We ran HSE06 ΔSCF on r2SCAN+rVV10 geometries on a Cl atom (in Cl3H2HfO3Sn; bonded to Hf; accepting an H bond from O; one of 3 alike) of the adsorbed product of the step Sn-O-H* + HfCl4 → Sn-O-HfCl3* + HCl (earlier: SnCl4 binds at O-H and loses Cl as HCl, then H2O replaces the grafted group's Cl with OH, releasing HCl (three times)) on α-cristobalite SiO₂(101) slab with single (Q3) silanols at a coverage of 4.9 nm⁻² (at a coverage of 0.61/nm²) (remark: its lab check passed, but had no case like this; the product may have lower forms) and found that its Cl 2p3/2 core-electron binding energy (CEBE) from the adsorbate-free substrate's vacuum level on a scale anchored to one measured line is 204.86 eV. We ran r2SCAN ΔSCF on r2SCAN+rVV10 geometries on a Cl atom (in ClMoO2; bonded to Mo, and to Ru of the surface) of the adsorbed product of the step MoO2Cl2 → MoO2Cl* + Cl* on O-precovered Ru(0001) (0.25 ML, hcp sites, 2×2) (at a coverage of 0.99/nm²) (remark: its lab check passed, but had no case like this; the product may have lower forms) and found that its Fermi-referenced Cl 2p3/2 XPS binding energy calibrated to a single measured peak is 198.81 eV. When a Cl atom (in CH3Cl2Si; bonded to Si) of reacted SiMeCl3 (split into CH3Cl2Si (on Al and O) and Cl (on Al)) on bare (0001) surface of α-Al₂O₃ (at a coverage of 0.73/nm²) is calculated with r2SCAN ΔSCF on r2SCAN+rVV10 geometries (remark: its lab check passed, but had no case like this; other products may be lower), the Cl 2p3/2 core-electron binding energy (CEBE) from the adsorbate-free substrate's vacuum level on a scale anchored to one measured line is 204.92 eV.